Crystal	Symmetry	Case	Method	Remark	Result
CrO2	Pnma	S substituting for O (site 2 of 2), 12.5% S	HSE06	doubtful: the k-mesh, or the interpolation on it, may be too coarse	net spin magnetization integrated over the cell 8.286 μ_B
HfTi3Si2C6	P3m1, no. 156	V_C^{0} defect (site 4 of 6), 48-atom cell	TM	doubtful	net spin magnetization integrated over the cell 0.406 μ_B; largest local spin magnetic moment μ_spin 0.123 μ_B
barium manganese tungstate (Ba2MnWO6)	I4/mmm, no. 139	Ta_W defect, 1 in 4	r2SCAN	not the ground state	net spin magnetization integrated over the cell 19 μ_B; largest local spin magnetic moment μ_spin 4.332 μ_B
dilithium oxide (Li2O)	Fm-3m, no. 225	P_O defect, 1 in 16	PBEsol	-	net spin magnetization integrated over the cell 1 μ_B; largest local spin magnetic moment μ_spin 0.377 μ_B
Na2MgH4S2O8	P-1, no. 2	P_O defect (site 4 of 4), 1 in 16	r²SCAN+D3(BJ)	-	net spin magnetization integrated over the cell 1 μ_B; largest local spin magnetic moment μ_spin 0.352 μ_B
sodalite-type Mg4P6N12S	-	Ag_Mg defect, 12.5% Ag	r²SCAN+D3(BJ)-ATM	-	net spin magnetization integrated over the cell 1 μ_B; largest local spin magnetic moment μ_spin 0.287 μ_B
pseudolyonsite (copper(II) orthovanadate)	-	P_O defect (site 2 of 4), 1 in 16	r2SCAN	not the ground state	net spin magnetization integrated over the cell 3 μ_B; largest local spin magnetic moment μ_spin 0.547 μ_B
lanthanum manganese fluoride LaMnF5	C2/c, no. 15	Cr_Mn defect, 1 in 4	PBEsol+U	not the ground state	net spin magnetization integrated over the cell 19 μ_B; largest local spin magnetic moment μ_spin 4.702 μ_B
HfTiGe2O8	Pm	N substituting for O (site 7 of 8), 1 in 32	PBEsol	-	net spin magnetization integrated over the cell 1 μ_B; largest local spin magnetic moment μ_spin 0.662 μ_B
InAl3P2Sb2	P3m1, no. 156	V_Al^{0} defect (next to 4 Sb), 32-atom cell	r2SCAN	doubtful: the moment doesn't fit the electron count, so bands are partly filled on this k-mesh	net spin magnetization integrated over the cell 0.731 μ_B; largest local spin magnetic moment μ_spin 0.051 μ_B
monoclinic wolframite scandium orthoniobate	-	Li_Sc defect, 1 in 8	MS-PBEl	-	net spin magnetization integrated over the cell 2 μ_B; largest local spin magnetic moment μ_spin 0.630 μ_B
Ca2GeS4	P21	As substituting for S (site 3 of 4), 1 in 16	r2SCAN	-	net spin magnetization integrated over the cell 1 μ_B; largest local spin magnetic moment μ_spin 0.392 μ_B
cassiterite (tin(IV) oxide)	-	Na_Sn defect, 12.5% Na	r2SCAN	doubtful	net spin magnetization integrated over the cell 3 μ_B; largest local spin magnetic moment μ_spin 0.514 μ_B
KN2O2SF5	P21/m, no. 11	H_O defect (2-fold site), 1 in 8	r²SCAN+D3(BJ)	-	net spin magnetization integrated over the cell 1 μ_B; largest local spin magnetic moment μ_spin 0.316 μ_B
dilanthanum trisulfide (La2S3)	C2/m, no. 12	Bi_S defect (site 2 of 2), 16.7% Bi	LDA	-	net spin magnetization integrated over the cell 1 μ_B; largest local spin magnetic moment μ_spin 0.730 μ_B
strontium gallium sulfide (SrGa2S4)	Cccm, no. 66	Sb_S defect (site 1 of 2), 1 in 32	r2SCAN	-	net spin magnetization integrated over the cell 1 μ_B; largest local spin magnetic moment μ_spin 0.334 μ_B
CdHgC4N4Se4	P1, no. 1	Bi_Se defect, 1 in 8	LDA	-	net spin magnetization integrated over the cell 1 μ_B; largest local spin magnetic moment μ_spin 0.876 μ_B
wolframite-type indium orthovanadate	-	P_O defect (2-fold site), 12.5% P	r2SCAN	-	net spin magnetization integrated over the cell 1 μ_B; largest local spin magnetic moment μ_spin 0.755 μ_B
GaAl6BN8	F-43m	neutral N vacancy (next to 3 Al and 1 Ga), 32-atom cell	PBEsol	doubtful: the moment doesn't fit the electron count, so bands are partly filled on this k-mesh	net spin magnetization integrated over the cell 0.666 μ_B; largest local spin magnetic moment μ_spin 0.104 μ_B
ilmenite-type zinc tin trioxide	-	Co_Zn defect, 25% Co	PBEsol	-	net spin magnetization integrated over the cell 3.048 μ_B; largest local spin magnetic moment μ_spin 2.542 μ_B
AlPSe3	C2/m, no. 12	V_Se^{0} defect (next to 2 Al and 1 P), 30-atom cell	LDA	doubtful: the moment doesn't fit the electron count, so bands are partly filled on this k-mesh	net spin magnetization integrated over the cell 0.993 μ_B; largest local spin magnetic moment μ_spin 0.224 μ_B
scandium indium aluminum nitride Sc4In2AlN7	Cm, no. 8	V_Sc^{0} defect (site 1 of 4), 42-atom cell	HSE06	doubtful	net spin magnetization integrated over the cell 3 μ_B
2H-copper aluminum dioxide	-	Fe_Al defect, 1 in 8	r2SCAN	-	net spin magnetization integrated over the cell 5 μ_B; largest local spin magnetic moment μ_spin 4.003 μ_B
Sn3PtS6Se2	P3m1, no. 156	P_Se defect (next to 3 Pt), 1 in 6	r2SCAN	-	net spin magnetization integrated over the cell 1 μ_B; largest local spin magnetic moment μ_spin 0.267 μ_B